DFT results

| Crystal | Theory | Remark | ΔE_elec of reaction [eV] | Δ_rG at 200 °C, p_i = 1 bar for every gas [eV] | Δ_rG at 300 °C, p_i = 1 bar for every gas [eV] | Δ_rG at 400 °C, p_i = 1 bar for every gas [eV] |
|---|---|---|---|---|---|---|
| reaction MoOCl4(g) + 3 CH3OH(g) → Mo(s) + 3 HCHO(g) + 4 HCl(g) + H2O(g) | RPBE//rev-vdW-DF2 | this method missed its lab check, putting depositions too far uphill | 3.92 | 0.71 | 0.17 | -0.37 |